Formula & Symmetry & Case & Functional & Maximum host-atom displacement [Å] \\
\hline
Cu4In3GaO8 & P2/m & neutral O vacancy (site 2 of 4), 32-atom cell & DFT-r2SCAN & 0.390 \\
tetragonal Zr4RhCo & I422 & B_i (q = 0) defect, 24-site supercell & DFT-r2SCAN & 0.462 \\
hexagonal SrBi2O6 & P6_3/mcm & V_O (q = 0) defect, 36-site supercell & DFT-r2SCAN & 0.509 \\
orthorhombic Ni2PO5 & Fddd & H_i (q = 0) defect, 32-site supercell & DFT-PBEsol & 0.492 \\
tetragonal CoAl4 & I4/mmm & C_i (q = 0) defect, 25-site supercell & DFT-r2SCAN & 0.096 \\
hexagonal Ti6BP2 & P-62m & H_i (q = 0) defect, 27-site supercell & DFT-r2SCAN & 0.080 \\
monoclinic ordered ZnSe0.5Te0.5 & Cm & Li_i (q = 0) defect, 36-site supercell & DFT-PBEsol & 0.153 \\
trigonal Zr2Pt3S5Se5 & P3m1 & Se_i (q = 0) defect, 45-site supercell & r2SCAN+D3(BJ) & 1.181 \\
cubic perovskite strontium metasilicate & - & F_i (q = 0) defect, 40-site supercell & DFT-r2SCAN & 1.195 \\
rhombohedral AuSn2Sb & R-3m & H_i (q = 0) defect, 28-site supercell & DFT-r2SCAN & 0.347 \\
hexagonal Zr3SnTe8 & P6_3mc & Ar_i (q = 0) defect, 24-site supercell & DFT-r2SCAN & 0.482 \\
trigonal Zr2Sn2PtS10 & P-3m1 & Li_i (q = 0) defect, 45-site supercell & r2SCAN+D3(BJ) & 0.228 \\
monoclinic ordered TaWSe3.5Te0.5 & Pm & Se_i (q = 0) defect, 24-site supercell & r2SCAN+rVV10 & 0.590 \\
ScAsSe & I4/mmm & neutral C interstitial, 30-atom cell & DFT-r2SCAN & 0.300 \\
tetragonal Ti3NbPt12 & P4/mmm & He_i (q = 0) defect, 32-site supercell & DFT-r2SCAN & 0.485 \\
rhombohedral ordered Ge0.5Si0.5C & R3m & V_Ge (q = 0) defect, 28-site supercell & r2SCAN+D3(BJ) & 0.164 \\
VSn3S8 & R-3m & neutral Cu interstitial, 24-atom cell & DFT-r2SCAN & 0.132 \\
VMo2 & I4/mmm & neutral H interstitial, 27-atom cell & DFT-r2SCAN & 0.083 \\
trigonal BaScIrO6 & P312 & H_i (q = 0) defect, 27-site supercell & DFT-r2SCAN & 0.228 \\
tetragonal TiMo5Ge2 & P-4m2 & V_Mo (q = 0) defect (next to 2 Ti), 32-site supercell & DFT-r2SCAN & 0.118 \\
trigonal Ti6GaSn2 & P31m & C_i (q = 0) defect, 27-site supercell & DFT-r2SCAN & 0.676 \\
rhombohedral AgNCO & R3m & Li_i (q = 0) defect, 32-site supercell & DFT-r2SCAN & 3.372 \\
rhombohedral Tl2InBiBr6 & R3 & H_i (q = 0) defect, 30-site supercell & DFT-PBEsol & 1.826 \\
orthorhombic Ti3HfCN3 & Amm2 & C_i (q = 0) defect, 32-site supercell & DFT-r2SCAN & 0.878 \\